Computed values

Within HSE06 on r²SCAN+rVV10 geometries, 1L-GeSe in the SnS-type phase (with -2% strain applied biaxially, polarization flipped uniformly at constant lattice parameters) (remark: not checked against measurements; not at this method's own saddle) is found to have a switching energy barrier of 316.22 meV per 4-atom cell.